Calculated properties

When orthorhombic Ag6 Al1 Bi1 in Pmm2, orthorhombic is calculated with PET-MAD-S 1.6 (machine-learned potential), the bulk modulus K is 84 GPa.

When RbInZr2O6 in I-42m (at 4 GPa) is calculated with DFT (PBE), the ΔV/V$_0$ is -2.559 %.